Simulation summary

formula & symmetry & method & total magnetic moment per atom [μB/atom] \\
\hline
Ba4Tc3O10 (barium technetium oxide) & I4/mmm & DFT-r2SCAN & 0.00 \\
Ag3Mg4F12 & Im-3 & DFT-r2SCAN & 0.05 \\
Sr4Fe4O11 & Cmmm & r2SCAN+U & 0.00 \\
Na2CrF5 & C2/c & r2SCAN+U & 0.38 \\
YVO3 (yttrium vanadium oxide) & C2/c & r2SCAN+U & 0.00 \\
YbTcO3 (ytterbium technetium oxide) & R3c & DFT-r2SCAN & 0.60 \\
Ba2CuAlF9 (barium copper aluminum fluoride) & P2_1 & r2SCAN+U & 0.08 \\
LaY2Mg5 & I4/mmm & DFT-r2SCAN & 0.06 \\
intermetallic HfTiTaNb & P4mm & DFT-r2SCAN & 0.00 \\
FePdSb4 & P2/m & DFT-r2SCAN & 0.00 \\
Cd4MnSe5 (cadmium manganese selenide) & I-4 & r2SCAN+rVV10 & 0.00 \\
Cs3Ce2AcTe6 & C2/m & r2SCAN+rVV10 & 0.00 \\
intermetallic Ti8V2Fe & C2/m & DFT-r2SCAN & 0.07 \\
Cs2Li2PuTe4 & C2/m & r2SCAN+rVV10 & 0.00 \\
Cr2 K2 Se6 Si1 & C2/m & r2SCAN+rVV10 & 0.00 \\
intermetallic Hf2Co2In & P4/mbm & DFT-r2SCAN & 0.00 \\
intermetallic HfCoNiZn & F-43m & DFT-r2SCAN & 0.00 \\
intermetallic Y10NiZn3 & P6_3/mmc & DFT-r2SCAN & 0.00 \\
Ba2Cr3As2O2 & I4/mmm & DFT-r2SCAN & 0.00 \\
BiIn2Te4 (bismuth indium telluride) & I4/m & r2SCAN+rVV10 & 0.00 \\
Mn2AuS4 (manganese gold sulfide) & Fd-3m & DFT-r2SCAN & 1.00 \\
Ni1 O2 Te1 & P1 & r2SCAN+U & 0.00 \\
Br1 Cl3 Ru1 & C2/m & r2SCAN+rVV10 & 0.00 \\
C4H10Cl2N2NiO2 & P21/c & r2SCAN+rVV10 & 0.10 \\